## germanium (P6₃/mmc), γ-line for a rigid shift of 1/3[1̄1̄23] on the (112̄2) plane, slip between atomic layers separated by 1.28 Å
LDA on r2SCAN geometries results
remark: not checked against measurements
γ_usf with in-plane atomic positions held fixed and relaxation along the plane normal: 1827 mJ/m²

## Ir₃Ta (Pm3̄m), γ-line for a rigid shift of 1/2[11̄0] on the (111) plane, slip between atomic layers separated by 2.25 Å
RPBE on r2SCAN geometries results
remark: not checked against measurements
γus (normal and lateral relaxation): 1311 mJ/m²

## CuPd (Pm-3m), slip by [001] on (100)
RPBE on r2SCAN geometries results
remark: not checked against measurements
γ_usf with in-plane atomic positions held fixed and relaxation along the plane normal: 1064 mJ/m²

## zinc telluride (F4̄3m), γ-line for a rigid shift of 1/6[112̄] on the (111) plane, glide set, 2% biaxial tensile strain in the slip plane
PBEsol on r2SCAN geometries results
remark: not checked against measurements
γ_usf with in-plane atomic positions held fixed and relaxation along the plane normal: 602 mJ/m²
generalised stacking fault energy at complete slip, with relaxation restricted to the normal direction: 30.8 mJ/m²

## Ta (Im-3m), slip by 1/2[1-11] on (110), under 3% compressive strain along the plane's normal, counting the work against that constant stress
PBEsol on r2SCAN geometries results
remark: not checked against measurements
γ_usf with in-plane atomic positions held fixed and relaxation along the plane normal: 890 mJ/m²

## InP (F-43m), slip by 1/6[11-2] on (111), in the glide set, with 10×10²⁰ free electrons per cm³
LDA on r2SCAN geometries results
remark: not checked against measurements
γ_usf with in-plane atomic positions held fixed and relaxation along the plane normal: 1144 mJ/m²
generalised stacking fault energy at complete slip, with relaxation restricted to the normal direction: 20.6 mJ/m²

## TiAl3 (I4/mmm), slip by [1-10] on (112), between atomic planes 2.29 Å apart
RPBE on r2SCAN geometries results
remark: not checked against measurements
γ_usf with in-plane atomic positions held fixed and relaxation along the plane normal: 827 mJ/m²

## ruthenium (Fm3̄m), γ-line for a rigid shift of 1/2[11̄0] on the (111) plane
r2SCAN meta-GGA results
remark: not checked against measurements
γ_usf with in-plane atomic positions held fixed and relaxation along the plane normal: 1194 mJ/m²
position of the unstable stacking fault as a fraction of the slip vector (normal relaxation only): 0.5
τ_max (relaxed only along the normal): 15.82 GPa